{"compound": "InSc2CSn", "space_group": "P4/mmm", "system": "lattice fixed to that of AgSc2CSn", "method": "DFT (r2SCAN)", "mean distance to the closest neighbouring atom [angstrom]": 2.423, "⟨d⟩ from the In site to its 2 NNs [angstrom]": 2.220}
{"compound": "C14H8Se2", "space_group": "P21/c", "system": "on the lattice of C14H8S2", "method": "r²SCAN+D3(BJ)", "mean distance to the closest neighbouring atom [angstrom]": 1.225, "⟨d⟩ from the Se site to its 2 NNs [angstrom]": 1.877}
{"compound": "magnesium lutetium nickel phosphide MgLuNi2P2", "space_group": "P-3m1", "system": "lattice fixed to that of MgLaNi2P2", "method": "DFT-PBEsol", "mean distance to the closest neighbouring atom [angstrom]": 2.467, "⟨d⟩ from the Lu site to its 14 NNs [angstrom]": 2.995}
{"compound": "hexagonal-diamond Ge", "space_group": "P6_3/mmc", "system": "[0001], [1-100] shear strain component = +3%", "method": "DFT (r2SCAN)", "mean distance to the closest neighbouring atom [angstrom]": 2.444, "distance from germanium to the closest atom in its first coordination shell [angstrom]": 2.442, "maximum first-shell Ge–neighbour separation r_max [angstrom]": 2.468}
{"compound": "Zr3Mo3Ge2Si", "space_group": "P-62m", "system": "lattice fixed to that of Zr3Ru3Ge2Si", "method": "DFT (r2SCAN)", "mean distance to the closest neighbouring atom [angstrom]": 2.597, "⟨d⟩ from the Mo site to its 12 NNs [angstrom]": 2.837}
{"compound": "CaAs", "space_group": "P-62m", "system": "+1% uniaxial strain along [0001], other dimensions held", "method": "DFT (r2SCAN)", "mean distance to the closest neighbouring atom [angstrom]": 2.779, "distance from arsenic to the closest atom in its first coordination shell [angstrom]": 2.505, "maximum first-shell As–neighbour separation r_max [angstrom]": 2.565}
{"compound": "CsTaSb2O8", "space_group": "C2/m", "system": "lattice fixed to that of CsTaAs2O8", "method": "DFT (r2SCAN)", "mean distance to the closest neighbouring atom [angstrom]": 1.964, "⟨d⟩ from the Sb site to its 4 NNs [angstrom]": 1.874}
{"compound": "Kr", "space_group": "Fm-3m", "expt.": "a = 5.81 Å (fcc)", "method": "HSE06+D3", "mean distance to the closest neighbouring atom [angstrom]": 4.305, "a-axis length [angstrom]": 6.088, "⟨d⟩ from the Kr site to its 12 NNs [angstrom]": 4.305}